Relaxed structures from a DFT study of these cases:
- S on Si's site with added H near the interface of SiO2 on Si(001) (model 3)
- S on Si's site near the interface of SiO2 on Si(001) (model 3)

They can include metastable forms and reference structures, such as a clean host or a free molecule. Learned potentials proposed many of the starting structures, and made any amorphous part.

A periodic cell (H7O69SSi132, charge -1), relaxed in r2SCAN:
209
Lattice="10.8886 0 0 0 10.8886 0 0.5359 0.1607 30.0152" pbc="T T T"
O 2.793 8.179 0.125
O 8.308 2.686 0.218
Si 4.366 4.105 0.628
Si 1.635 7.092 0.585
Si 3.915 9.302 0.599
Si 1.26 1.278 0.709
Si 7.229 1.552 0.75
Si 7.426 7.365 0.74
Si 9.112 9.087 0.715
Si 9.417 3.762 0.807
Si 2.786 5.402 1.837
Si 2.81 0.018 1.944
Si 8.297 5.502 1.936
Si 0.062 8.193 1.94
Si 5.553 8.193 1.92
Si 5.649 2.753 2.025
Si 8.273 10.829 2.073
Si 10.911 2.613 2.163
Si 4.195 6.748 3.244
Si 4.206 1.366 3.304
Si 1.464 4.075 3.314
Si 9.688 6.769 3.348
Si 1.429 9.549 3.317
Si 6.954 4.142 3.364
Si 6.817 9.546 3.389
Si 9.605 1.25 3.495
Si 2.818 8.133 4.613
Si 2.833 2.713 4.671
Si 8.255 2.719 4.728
Si 0.128 5.416 4.721
Si 5.527 5.437 4.692
Si 8.252 8.138 4.666
Si 5.503 10.907 4.743
Si 0.117 10.822 4.79
Si 1.485 6.798 6.05
Si 6.902 6.781 6.048
Si 4.141 9.493 6.036
Si 1.48 1.346 6.063
Si 6.885 1.372 6.087
Si 4.176 4.072 6.059
Si 9.637 4.053 6.071
Si 9.604 9.464 6.086
Si 5.532 2.725 7.436
Si 10.981 2.68 7.415
Si 2.815 5.429 7.43
Si 8.271 5.422 7.42
Si 5.52 8.131 7.383
Si 10.989 8.124 7.432
Si 2.806 10.852 7.423
Si 8.254 10.865 7.416
Si 6.87 9.49 8.734
Si 9.639 1.309 8.792
Si 4.16 1.351 8.758
Si 1.417 4.059 8.763
Si 6.916 4.067 8.795
Si 4.178 6.792 8.797
Si 9.632 6.774 8.799
Si 1.447 9.495 8.804
Si 2.773 2.7 10.098
Si 8.285 2.68 10.136
Si 5.555 5.435 10.145
Si 8.247 8.159 10.105
Si 5.503 10.845 10.073
Si 10.976 5.401 10.171
Si 2.805 8.143 10.184
Si 10.987 10.838 10.189
Si 6.9 1.255 11.399
Si 4.139 4.053 11.426
Si 1.48 1.337 11.519
Si 9.617 4.037 11.547
Si 6.907 6.828 11.498
Si 9.598 9.46 11.526
Si 4.163 9.559 11.516
Si 1.479 6.724 11.55
Si 5.509 2.623 12.635
Si 5.558 8.221 12.834
Si 8.213 10.846 12.849
Si 11.054 2.718 12.879
Si 2.94 5.439 12.928
Si 8.178 5.389 12.856
Si 10.884 7.993 12.874
Si 2.825 10.899 12.948
S 6.545 4.193 13.741
Si 9.577 1.376 14.114
Si 1.35 9.414 14.148
Si 4.288 1.41 14.297
Si 1.592 4.035 14.26
Si 4.291 6.918 14.273
Si 6.898 9.506 14.286
Si 9.534 6.648 14.394
Si 10.866 10.797 15.414
Si 2.798 8.214 15.53
Si 11.123 5.353 15.645
Si 3.223 3.005 15.698
H 7.795 3.744 15.677
Si 5.941 5.962 15.656
Si 8.264 8.175 15.698
Si 5.642 10.942 15.687
Si 8.671 2.581 15.899
O 1.12 0.885 16.076
Si 4.386 4.733 16.778
Si 1.847 6.554 16.901
Si 4.022 9.675 16.868
Si 9.436 9.732 16.942
Si 10.415 3.613 17.038
Si 7.345 1.088 17.072
O 2.651 2.452 17.193
Si 1.103 1.958 17.288
O 3.066 5.565 17.367
Si 6.892 7.269 17.385
H 3.124 10.615 17.594
O 8.322 10.761 17.604
O 5.109 4.037 18.078
O 10.137 8.973 18.219
O 6.784 1.973 18.334
O 1.158 7.124 18.272
H 10.036 3.996 18.414
Si 5.388 8.657 18.432
O 0.597 1.138 18.605
Si 6.365 3.443 18.879
O 7.632 4.474 18.901
O 9.6 6.446 18.971
Si 10.695 7.649 18.971
Si 8.011 6.059 19.13
O 5.897 9.985 19.279
O 4.738 7.651 19.583
Si 11.031 1.219 20.149
O 9.42 1.16 20.445
O 5.857 3.226 20.395
O 11.088 8.119 20.478
O 0.695 2.623 20.707
O 7.75 6.337 20.734
Si 5.649 10.503 20.782
O 0.762 10.771 20.844
O 4.66 0.882 20.861
O 3.275 3.063 21.006
Si 4.735 2.449 21.246
Si 4.587 7.76 21.188
O 1.601 5.026 21.427
Si 10.954 9.425 21.421
O 7.074 10.98 21.362
Si 8.646 0.281 21.582
Si 1.8 3.404 21.576
O 3.068 7.34 21.57
O 4.969 9.283 21.626
O 9.367 9.718 21.63
O 5.55 6.747 22
Si 7.042 6.16 22.174
Si 2.367 6.113 22.35
O 7.022 4.61 22.67
O 5.207 2.624 22.789
O 0.759 9.146 22.846
O 8.805 1 23.023
O 1.56 2.877 23.083
O 3.518 5.264 23.12
O 7.761 7.014 23.355
O 1.39 6.69 23.496
Si 6.237 3.554 23.619
H 2.032 3.286 23.816
Si 0.691 8.046 24.015
O 7.235 2.574 24.432
O 10.066 7.687 24.366
Si 8.116 1.214 24.46
O 5.384 4.41 24.704
Si 3.947 5.135 24.661
Si 8.589 7.214 24.725
O 7.205 10.802 24.866
O 2.775 4.205 25.307
O 4.027 6.588 25.349
O 1.398 8.627 25.329
O 9.326 1.414 25.515
O 8.653 5.798 25.529
O 7.969 8.379 25.677
O 5.45 8.828 25.691
Si 6.891 9.57 25.885
H 2.848 10.624 25.895
O 0.751 2.694 26.129
Si 4.562 7.673 26.425
Si 2.176 9.455 26.471
Si 10.158 2.225 26.627
Si 2.028 3.567 26.59
O 9.348 3.592 26.972
Si 8.942 5.165 26.992
O 3.292 8.429 27.09
O 3.093 2.605 27.326
O 5.257 4.152 27.421
O 6.917 10.206 27.381
O 5.43 6.836 27.521
O 1.614 4.784 27.559
O 1.123 9.966 27.592
O 5.348 1.444 27.732
O 10.159 6.016 27.676
O 10.365 1.187 27.862
O 7.59 5.31 27.859
Si 4.54 2.814 28.01
Si 6.005 5.434 28.104
Si 6.134 0.224 28.468
Si 0.558 5.516 28.536
Si 11.008 10.761 28.579
O 9.888 9.729 29.149
O 1.355 6.717 29.265
H 7.67 7.297 29.321
O 5.088 10.167 29.27
O 7.2 0.912 29.458
O 4.374 3.105 29.594
O 10.896 4.427 29.587
H 2.306 2.351 29.698
O 5.724 5.354 29.704
O 0.893 0.326 29.919

A periodic cell (H7O69SSi132, net moment 1 μB), relaxed in r2SCAN:
209
Lattice="10.8886 0 0 0 10.8886 0 0.5359 0.1607 30.0152" pbc="T T T"
O 2.826 8.166 0.143
O 8.338 2.681 0.232
Si 4.405 4.1 0.637
Si 1.669 7.08 0.601
Si 3.941 9.292 0.618
Si 1.297 1.255 0.711
Si 7.463 7.352 0.747
Si 9.144 9.078 0.726
Si 7.258 1.548 0.761
Si 9.457 3.748 0.815
Si 2.826 5.391 1.849
Si 8.342 5.493 1.942
Si 5.59 8.181 1.925
Si 5.688 2.75 2.043
Si 0.097 8.185 1.952
Si 2.842 10.893 1.962
Si 8.305 10.819 2.079
Si 0.061 2.593 2.166
Si 4.245 1.354 3.313
Si 1.504 4.056 3.315
Si 4.239 6.734 3.251
Si 1.469 9.533 3.333
Si 7.011 4.133 3.377
Si 9.73 6.757 3.358
Si 6.854 9.532 3.394
Si 9.647 1.23 3.498
Si 2.864 8.118 4.622
Si 2.873 2.701 4.678
Si 8.315 2.702 4.738
Si 0.175 5.398 4.724
Si 5.58 5.427 4.696
Si 8.292 8.127 4.672
Si 5.545 10.893 4.749
Si 0.158 10.809 4.798
Si 4.189 9.475 6.047
Si 1.521 1.331 6.072
Si 6.934 1.358 6.082
Si 9.707 4.028 6.087
Si 4.232 4.056 6.052
Si 1.535 6.775 6.053
Si 6.949 6.768 6.057
Si 9.647 9.451 6.089
Si 5.58 2.706 7.43
Si 2.885 5.412 7.423
Si 8.318 5.388 7.408
Si 0.14 8.097 7.422
Si 5.569 8.119 7.401
Si 2.849 10.838 7.424
Si 8.3 10.859 7.416
Si 0.172 2.67 7.455
Si 6.93 9.479 8.741
Si 4.22 1.326 8.756
Si 9.671 1.309 8.8
Si 1.553 4.03 8.796
Si 6.958 4.046 8.791
Si 9.688 6.719 8.777
Si 4.232 6.765 8.81
Si 1.484 9.474 8.784
Si 11.057 5.361 10.137
Si 8.287 8.087 10.072
Si 5.544 10.822 10.075
Si 2.921 2.677 10.171
Si 8.302 2.672 10.157
Si 5.611 5.402 10.162
Si 2.841 8.124 10.162
Si 11.021 10.82 10.158
Si 6.914 1.236 11.43
Si 9.64 9.392 11.447
Si 1.531 1.305 11.485
Si 9.683 4.042 11.504
Si 1.524 6.7 11.521
Si 6.962 6.78 11.507
Si 4.19 9.532 11.499
Si 4.315 4.025 11.569
Si 11.075 2.669 12.815
Si 8.375 5.468 12.801
Si 10.943 7.998 12.826
Si 5.58 8.187 12.808
Si 8.228 10.721 12.75
Si 5.566 2.479 12.884
Si 2.96 5.408 12.912
Si 2.823 10.851 12.928
Si 9.66 1.178 13.952
Si 1.395 9.377 14.116
Si 1.551 4.038 14.195
Si 4.247 6.938 14.238
S 6.887 3.562 14.257
Si 9.612 6.741 14.336
Si 6.877 9.491 14.259
Si 4.153 1.322 14.379
H 6.885 5.619 15.246
Si 8.368 2.407 15.382
Si 10.885 10.704 15.378
Si 2.752 8.161 15.546
Si 11.069 5.355 15.566
Si 3.042 2.99 15.714
Si 8.241 8.177 15.663
Si 5.546 10.847 15.693
Si 5.676 6.125 15.911
O 1.048 0.86 16.083
Si 9.982 3.595 16.637
Si 7.251 1.078 16.934
Si 4.239 4.628 16.872
Si 1.756 6.51 16.906
Si 3.935 9.628 16.914
Si 9.401 9.733 16.9
Si 0.762 2.021 17.178
O 2.264 2.66 17.182
O 2.982 5.554 17.424
Si 6.896 7.389 17.454
O 8.328 10.847 17.482
H 3.03 10.624 17.553
H 9.471 3.961 17.971
O 4.979 3.937 18.146
O 6.829 2.047 18.177
O 1.067 7.148 18.237
O 10.021 8.971 18.212
O 11.148 1.283 18.529
Si 5.332 8.713 18.505
Si 6.313 3.411 18.88
O 7.487 4.538 18.913
O 9.541 6.427 18.962
Si 10.611 7.656 18.963
Si 7.95 6.087 19.177
O 5.841 10.036 19.338
O 4.764 7.646 19.63
Si 10.899 1.291 20.123
O 5.875 3.076 20.387
O 9.315 1.258 20.525
O 11.012 8.139 20.454
O 0.688 2.646 20.656
O 0.66 10.803 20.707
O 7.728 6.368 20.772
Si 5.59 10.512 20.865
O 4.555 0.851 20.956
O 3.271 3.108 20.984
Si 4.574 7.74 21.239
Si 4.694 2.43 21.277
O 7.004 0.134 21.434
O 1.56 5.036 21.427
Si 10.889 9.472 21.367
Si 8.581 0.321 21.641
Si 1.782 3.416 21.552
O 3.045 7.332 21.562
O 9.305 9.76 21.599
O 4.953 9.26 21.683
O 5.529 6.724 22.049
Si 7.031 6.158 22.221
Si 2.316 6.126 22.357
O 7.019 4.597 22.674
O 5.17 2.651 22.807
O 0.734 9.216 22.774
O 1.548 2.852 23.046
O 8.78 0.989 23.093
O 3.455 5.281 23.14
O 7.761 7.011 23.387
O 1.323 6.749 23.461
Si 6.215 3.564 23.639
H 2.012 3.247 23.792
Si 0.671 8.136 23.97
O 10.043 7.82 24.354
Si 8.078 1.218 24.523
O 7.194 2.576 24.462
O 5.368 4.451 24.699
Si 3.912 5.143 24.674
Si 8.607 7.25 24.744
O 7.166 10.805 24.909
O 1.431 8.723 25.249
O 2.767 4.174 25.307
O 3.982 6.592 25.368
O 8.747 5.832 25.531
O 9.283 1.429 25.579
O 7.94 8.373 25.708
O 5.422 8.828 25.721
Si 6.864 9.563 25.921
H 2.886 10.671 25.939
O 0.746 2.676 26.15
Si 4.522 7.675 26.445
Si 2.175 9.498 26.454
Si 2.023 3.556 26.602
Si 10.148 2.238 26.668
O 9.363 3.622 27.001
Si 8.964 5.197 27.006
O 3.247 8.437 27.092
O 3.092 2.61 27.355
O 5.258 4.152 27.425
O 6.914 10.192 27.416
O 1.607 4.794 27.542
O 5.383 6.837 27.544
O 1.087 9.986 27.55
O 5.356 1.444 27.74
O 10.161 6.037 27.737
O 7.579 5.354 27.815
O 10.355 1.211 27.912
Si 4.548 2.814 28.022
Si 6 5.441 28.1
Si 6.138 0.229 28.489
Si 0.578 5.515 28.554
Si 11.014 10.769 28.584
O 9.906 9.729 29.165
O 1.39 6.702 29.287
H 7.71 7.279 29.329
O 5.091 10.179 29.295
O 7.209 0.919 29.474
O 4.406 3.099 29.61
O 10.941 4.407 29.599
H 2.351 2.334 29.712
O 5.759 5.346 29.708
O 0.94 0.304 29.912

A periodic cell (H7O69SSi132, net moment 1 μB), relaxed in r2SCAN:
209
Lattice="10.8886 0 0 0 10.8886 0 0.5359 0.1607 30.0152" pbc="T T T"
O 2.818 8.166 0.137
O 8.331 2.68 0.227
Si 4.387 4.1 0.631
Si 1.658 7.081 0.591
Si 3.936 9.29 0.609
Si 1.285 1.255 0.709
Si 7.451 7.35 0.741
Si 9.132 9.076 0.715
Si 7.25 1.548 0.753
Si 9.447 3.75 0.809
Si 2.811 5.391 1.843
Si 8.326 5.49 1.937
Si 0.084 8.183 1.942
Si 5.579 8.178 1.921
Si 5.673 2.748 2.03
Si 2.833 10.891 1.953
Si 8.294 10.817 2.071
Si 0.052 2.597 2.162
Si 4.226 6.731 3.245
Si 4.234 1.353 3.304
Si 1.492 4.058 3.312
Si 9.717 6.756 3.348
Si 1.457 9.531 3.322
Si 6.99 4.126 3.368
Si 6.844 9.53 3.387
Si 9.636 1.23 3.49
Si 2.85 8.114 4.612
Si 2.861 2.697 4.67
Si 8.292 2.695 4.728
Si 0.158 5.398 4.717
Si 5.563 5.421 4.692
Si 8.281 8.125 4.665
Si 5.532 10.891 4.74
Si 0.145 10.804 4.789
Si 1.518 6.774 6.044
Si 6.936 6.765 6.047
Si 4.174 9.475 6.034
Si 1.509 1.327 6.06
Si 6.921 1.346 6.084
Si 4.216 4.049 6.051
Si 9.678 4.029 6.068
Si 9.637 9.445 6.084
Si 0.136 2.661 7.423
Si 5.567 2.697 7.428
Si 2.857 5.406 7.415
Si 8.305 5.394 7.406
Si 0.133 8.099 7.422
Si 5.553 8.116 7.385
Si 2.834 10.832 7.416
Si 8.286 10.839 7.42
Si 4.204 1.312 8.748
Si 6.916 9.452 8.747
Si 9.667 1.293 8.79
Si 1.497 4.023 8.761
Si 6.948 4.044 8.78
Si 9.681 6.727 8.781
Si 4.204 6.775 8.788
Si 1.475 9.473 8.792
Si 2.851 2.662 10.115
Si 8.306 2.664 10.133
Si 5.58 5.41 10.123
Si 11.05 5.368 10.14
Si 8.291 8.088 10.099
Si 5.535 10.805 10.071
Si 2.831 8.124 10.173
Si 11.015 10.816 10.171
Si 6.908 1.24 11.397
Si 1.524 1.299 11.502
Si 4.207 4.047 11.457
Si 9.702 4.007 11.499
Si 1.512 6.704 11.541
Si 6.932 6.76 11.5
Si 9.628 9.419 11.488
Si 4.192 9.521 11.514
Si 5.546 2.608 12.699
Si 8.269 5.331 12.814
Si 5.598 8.183 12.825
Si 8.232 10.79 12.788
Si 11.087 2.664 12.856
Si 2.953 5.399 12.925
Si 10.917 7.983 12.855
Si 2.852 10.866 12.942
S 6.952 3.844 13.838
Si 9.641 1.244 14.045
Si 1.569 4.03 14.249
Si 1.415 9.355 14.154
Si 4.253 1.41 14.325
Si 4.329 6.867 14.25
Si 6.899 9.509 14.258
Si 9.555 6.662 14.359
Si 10.902 10.72 15.402
Si 2.834 8.136 15.547
Si 8.533 2.569 15.56
Si 11.086 5.356 15.618
Si 3.13 2.994 15.732
H 6.854 5.268 15.658
Si 8.254 8.186 15.669
Si 5.607 10.921 15.662
Si 5.683 6.083 16.023
O 1.087 0.879 16.065
Si 10.18 3.594 16.845
Si 7.304 1.156 16.935
Si 1.764 6.544 16.927
Si 3.99 9.676 16.866
Si 9.409 9.757 16.924
Si 4.198 4.66 16.981
Si 0.92 1.983 17.243
O 2.464 2.521 17.214
O 2.892 5.513 17.52
Si 6.924 7.412 17.475
H 3.046 10.628 17.509
O 8.31 10.854 17.478
O 6.81 2.051 18.211
O 4.966 3.957 18.231
H 9.7 3.96 18.192
O 1.067 7.241 18.222
O 9.984 9.007 18.264
Si 5.349 8.749 18.484
O 0.407 1.178 18.558
Si 6.327 3.425 18.913
O 7.51 4.547 18.899
O 9.568 6.444 18.971
Si 10.614 7.694 18.985
Si 7.979 6.093 19.183
O 5.854 10.06 19.33
O 4.738 7.687 19.594
Si 10.973 1.255 20.139
O 5.926 3.093 20.433
O 9.378 1.225 20.503
O 11.03 8.148 20.482
O 0.729 2.638 20.646
O 7.766 6.355 20.783
O 0.722 10.795 20.79
Si 5.623 10.517 20.863
O 4.596 0.861 20.977
O 3.31 3.112 20.99
Si 4.579 7.752 21.209
Si 4.731 2.439 21.3
O 7.049 0.12 21.417
O 1.592 5.034 21.417
Si 10.928 9.464 21.422
Si 1.816 3.414 21.547
Si 8.621 0.326 21.638
O 3.055 7.34 21.559
O 4.983 9.259 21.673
O 9.348 9.766 21.657
O 5.534 6.711 21.987
Si 7.032 6.158 22.214
Si 2.346 6.121 22.352
O 7.027 4.604 22.689
O 5.185 2.654 22.838
O 0.768 9.185 22.827
O 1.573 2.853 23.04
O 8.786 1.038 23.074
O 3.492 5.28 23.131
O 7.718 7.026 23.396
O 1.358 6.716 23.475
Si 6.229 3.574 23.662
H 2.032 3.252 23.787
Si 0.677 8.081 23.998
O 10.041 7.744 24.322
Si 8.093 1.23 24.515
O 7.21 2.591 24.488
O 5.382 4.463 24.719
Si 3.925 5.151 24.673
Si 8.59 7.238 24.741
O 7.185 10.81 24.889
O 2.772 4.189 25.302
O 1.386 8.642 25.318
O 3.986 6.604 25.363
O 8.701 5.82 25.535
O 9.301 1.418 25.57
O 7.971 8.389 25.704
O 5.446 8.825 25.704
Si 6.882 9.571 25.905
H 2.841 10.637 25.875
O 0.748 2.685 26.138
Si 4.542 7.681 26.437
Si 2.167 9.473 26.459
Si 2.025 3.562 26.592
Si 10.156 2.235 26.66
O 9.36 3.613 26.995
Si 8.954 5.186 27.004
O 3.278 8.452 27.094
O 3.091 2.609 27.34
O 5.258 4.15 27.427
O 6.917 10.202 27.401
O 1.61 4.792 27.544
O 5.403 6.835 27.531
O 1.114 9.988 27.577
O 5.347 1.442 27.741
O 10.159 6.032 27.714
O 7.584 5.334 27.84
O 10.37 1.209 27.905
Si 4.541 2.813 28.017
Si 6.001 5.438 28.102
Si 6.137 0.228 28.48
Si 0.571 5.516 28.543
Si 11.014 10.766 28.588
O 9.898 9.725 29.153
O 1.379 6.707 29.275
H 7.694 7.279 29.323
O 5.097 10.17 29.288
O 7.207 0.918 29.465
O 4.385 3.101 29.604
O 10.928 4.416 29.593
H 2.332 2.32 29.693
O 5.74 5.351 29.707
O 0.912 0.301 29.933

A periodic cell (H7O69SSi132, net moment 1 μB), relaxed in r2SCAN:
209
Lattice="10.8886 0 0 0 10.8886 0 0.5359 0.1607 30.0152" pbc="T T T"
O 2.796 8.197 0.128
O 8.309 2.707 0.222
Si 4.372 4.114 0.621
Si 1.638 7.108 0.58
Si 3.919 9.319 0.597
Si 1.266 1.294 0.702
Si 7.234 1.568 0.749
Si 7.43 7.384 0.741
Si 9.12 9.102 0.717
Si 9.419 3.782 0.807
Si 2.793 5.417 1.83
Si 2.817 0.039 1.941
Si 8.301 5.524 1.938
Si 0.069 8.211 1.942
Si 5.558 8.213 1.92
Si 5.656 2.773 2.028
Si 8.281 10.848 2.072
Si 10.916 2.631 2.158
Si 4.199 6.768 3.239
Si 4.211 1.388 3.303
Si 1.468 4.095 3.308
Si 9.693 6.792 3.349
Si 1.436 9.572 3.315
Si 6.958 4.169 3.367
Si 6.822 9.569 3.387
Si 9.611 1.272 3.494
Si 2.826 8.157 4.609
Si 5.51 0.043 4.742
Si 2.837 2.738 4.668
Si 8.263 2.745 4.726
Si 0.136 5.438 4.718
Si 5.532 5.467 4.696
Si 8.258 8.165 4.666
Si 0.124 10.847 4.789
Si 1.493 6.822 6.043
Si 4.148 9.519 6.035
Si 1.485 1.372 6.064
Si 6.891 1.401 6.082
Si 4.181 4.098 6.055
Si 9.645 4.078 6.07
Si 6.906 6.817 6.053
Si 9.611 9.493 6.085
Si 10.99 2.708 7.419
Si 5.536 2.751 7.432
Si 8.275 5.448 7.413
Si 2.823 5.456 7.424
Si 10.997 8.148 7.424
Si 5.527 8.174 7.396
Si 2.812 10.878 7.421
Si 8.262 10.901 7.413
Si 6.876 9.549 8.748
Si 9.646 1.338 8.797
Si 4.165 1.379 8.756
Si 1.431 4.086 8.764
Si 6.92 4.094 8.789
Si 4.185 6.82 8.792
Si 9.637 6.799 8.787
Si 1.452 9.519 8.797
Si 2.784 2.723 10.104
Si 8.285 2.712 10.137
Si 5.56 5.46 10.138
Si 8.26 8.197 10.087
Si 5.509 10.906 10.101
Si 10.981 5.427 10.158
Si 2.812 8.168 10.173
Si 10.996 10.862 10.185
Si 4.149 4.085 11.434
Si 6.903 1.328 11.451
Si 1.488 1.354 11.52
Si 9.638 4.054 11.538
Si 1.476 6.751 11.533
Si 6.923 6.862 11.468
Si 9.601 9.489 11.518
Si 4.168 9.583 11.506
Si 5.511 2.709 12.721
Si 8.216 5.44 12.822
Si 5.571 8.248 12.814
Si 8.214 10.864 12.849
Si 11.05 2.72 12.883
Si 2.909 5.443 12.911
Si 10.898 8.024 12.858
Si 2.835 10.914 12.945
S 6.541 4.359 13.787
Si 9.583 1.368 14.124
Si 1.365 9.425 14.149
Si 4.244 6.957 14.212
Si 4.292 1.409 14.32
Si 1.581 4.034 14.263
Si 6.904 9.517 14.28
Si 9.578 6.67 14.373
Si 10.865 10.785 15.419
Si 2.784 8.211 15.55
Si 3.172 2.957 15.708
H 7.732 3.664 15.659
Si 11.115 5.344 15.652
Si 5.752 5.994 15.712
Si 8.279 8.171 15.669
Si 5.642 10.93 15.699
Si 8.657 2.546 15.912
O 1.109 0.879 16.084
Si 4.31 4.643 16.819
Si 1.83 6.537 16.918
Si 4.02 9.668 16.878
Si 10.386 3.607 17.041
Si 9.445 9.706 16.952
Si 7.345 1.051 17.093
O 2.612 2.44 17.219
Si 1.064 1.941 17.308
O 3.04 5.537 17.396
Si 6.926 7.221 17.351
H 3.131 10.599 17.625
O 8.312 10.711 17.607
O 5.11 3.979 18.072
O 10.13 8.939 18.224
O 1.153 7.11 18.286
O 6.785 1.929 18.356
H 10.015 3.993 18.417
Si 5.384 8.611 18.414
O 0.548 1.107 18.604
Si 6.362 3.398 18.898
O 7.623 4.436 18.891
O 9.594 6.419 18.968
Si 10.689 7.624 18.994
Si 8.014 6.012 19.14
O 5.934 9.917 19.259
O 4.75 7.591 19.55
Si 11.017 1.185 20.164
O 5.846 3.206 20.405
O 9.408 1.122 20.455
O 11.074 8.091 20.496
O 0.695 2.587 20.705
O 7.74 6.304 20.728
O 4.684 0.845 20.818
Si 5.659 10.454 20.761
O 0.763 10.737 20.838
O 3.271 3.006 21.02
Si 4.574 7.713 21.16
Si 4.736 2.402 21.255
O 1.599 4.983 21.423
Si 10.961 9.399 21.445
O 7.077 10.915 21.36
O 3.054 7.292 21.525
Si 8.642 0.246 21.604
Si 1.797 3.363 21.587
O 4.946 9.241 21.581
O 9.377 9.692 21.664
O 5.538 6.709 21.973
Si 7.027 6.126 22.175
Si 2.363 6.078 22.341
O 7.008 4.576 22.66
O 5.222 2.566 22.792
O 0.788 9.124 22.856
O 8.789 0.992 23.026
O 1.549 2.84 23.092
O 3.521 5.242 23.11
O 7.73 6.99 23.354
O 1.395 6.665 23.487
Si 6.232 3.522 23.624
H 2.003 3.259 23.831
Si 0.685 8.012 24.017
O 10.049 7.656 24.31
O 7.24 2.566 24.448
Si 8.121 1.207 24.475
O 5.372 4.38 24.697
Si 3.945 5.125 24.656
Si 8.579 7.198 24.715
O 7.212 10.796 24.877
O 2.764 4.212 25.306
O 4.046 6.583 25.331
O 1.357 8.571 25.357
O 9.341 1.412 25.515
O 8.649 5.786 25.524
O 7.976 8.37 25.667
O 5.457 8.827 25.693
H 2.819 10.585 25.84
Si 6.899 9.561 25.892
O 0.757 2.7 26.139
Si 4.567 7.668 26.416
Si 2.163 9.43 26.462
Si 10.165 2.226 26.631
Si 2.036 3.571 26.599
O 9.347 3.59 26.976
Si 8.949 5.165 26.99
O 3.292 8.417 27.078
O 3.11 2.609 27.322
O 5.276 4.154 27.42
O 6.93 10.197 27.39
O 5.435 6.835 27.515
O 1.633 4.785 27.576
O 1.134 9.967 27.593
O 5.365 1.447 27.725
O 10.174 6.018 27.657
O 10.371 1.19 27.867
O 7.605 5.323 27.868
Si 4.557 2.816 28.005
Si 6.018 5.439 28.102
Si 6.146 0.227 28.466
Si 0.566 5.529 28.532
Si 11.02 10.765 28.578
O 9.899 9.737 29.154
O 1.355 6.736 29.264
H 7.674 7.314 29.322
O 5.094 10.179 29.271
O 7.206 0.919 29.463
O 4.39 3.107 29.592
O 10.895 4.452 29.591
H 2.309 2.373 29.693
O 5.731 5.364 29.703
O 0.907 0.334 29.918
